{"compound": "electron attachment to an isolated P(SH)3 molecule with dissociation into neutral P(SH)2 and the SH⁻ anion", "method": "B2GP-PLYP-D3(BJ)//ωB97X-D3(BJ)", "remark": "not checked against measurements", "reaction threshold energy from thermochemistry at 0 K [eV]": 0.35}
{"compound": "dissociative (e,2e) ionization of gas-phase Ta(OH) to Ta⁺ and neutral OH", "method": "B2GP-PLYP-D3(BJ)//ωB97X-D3(BJ)", "remark": "not checked against measurements; spin-contaminated; an atom's spin-orbit lowering may be too small", "reaction threshold energy from thermochemistry at 0 K [eV]": 12.30}
{"compound": "reaction NiOCl(g) + e⁻ → NiO⁻(g) + Cl(g)", "method": "B2GP-PLYP-D3(BJ)//ωB97X-D3(BJ)", "remark": "not checked against measurements; a ground state's spin is unsure", "reaction threshold energy from thermochemistry at 0 K [eV]": 1.80}
{"compound": "gas-phase dissociative electron attachment e⁻ + Sb(NMe2) → Sb⁻ + NMe2", "method": "ωB97M-V//ωB97X-D3(BJ)", "remark": "not checked against measurements; a ground state's spin is unsure", "reaction threshold energy from thermochemistry at 0 K [eV]": 0.81}